Simulation summary

At the DFT-PBEsol level, FeCo [Pm-3m] (tensile loading in the [100] direction, uniaxial stress state) shows a shortest Co–Co bond length at peak stress among bonds present in the unstrained crystal of 2.68 Å, a longest Co–Co bond length at peak stress (bonds as defined in the unstrained crystal) of 3.12 Å, a shortest Fe–Fe bond length at peak stress among bonds present in the unstrained crystal of 2.68 Å, a longest Fe–Fe bond length at peak stress (bonds as defined in the unstrained crystal) of 3.12 Å, a shortest Co–Fe bond length at peak stress among bonds present in the unstrained crystal of 2.45 Å and a maximum Co–Fe bond length at peak stress (bonds as defined in the unstrained crystal) of 2.45 Å.